Calculated properties

According to HSE06, Cl2IIn in P-1 has a calculated band gap of the monolayer of 3.95 eV. At the HSE06 level, a fluorine interstitial (F_i) in BFMg2O3 in Pnma (remark: further charges may be stable) shows a (1+/0) charge transition level above the VBM of 0.15 eV, a (1+/0) charge transition level below the CBM of 6.39 eV, a (0/1-) charge transition level above the VBM of 1.46 eV and a (0/1-) charge transition level below the CBM of 5.08 eV. According to r2SCAN, a (10-10) slab of 2H-copper scandium oxide in P6_3/mmc (top layer CuO2, then 2 Sc, from the bulk band edges) has an electron affinity of 2.5 eV. According to r2SCAN+rVV10, BaS3Te in Pnma has a volume of 28 A^3/atom. According to r2SCAN, a (1 1 0) slab of In5La3 in Cmcm (top layer half a plane of In, then La) has a surface energy of 0.9 J m-2. According to r2SCAN+rVV10 with HSE06 band edges, a tellurium interstitial (Te_i) in chalcopyrite silver aluminium telluride (remark: further charges may be stable) has a ZPL energy for hole capture by the -2 charge state of 1.72 eV, a reorganization energy for hole capture by the q = -2 defect of 0.45 eV, an emission peak energy for radiative hole capture in charge state -2 of 1.26 eV and a luminescence band width at room temperature for capture of a hole by the defect with charge -2 of 0.37 eV. According to r2SCAN+rVV10 with HSE06 band edges, a nitrogen-on-selenium substitution (N_Se) in ordered GeSe0.5S0.5 in Pmc2_1 (at the chemical potential limit most favorable to the defect) (remark: further charges may be stable) has a charge-state 0 formation energy (EF at the VB maximum) of 2.16 eV and a charge-state -1 formation energy (EF at the VB maximum) of 2.42 eV. According to r2SCAN with HSE06 band edges, a lithium-on-zinc substitution (Li_Zn) in O3Sr2Zn in Pnma has a 300 K emission peak width (FWHM) for capture of a CBM electron by the 0 charge state of 0.59 eV.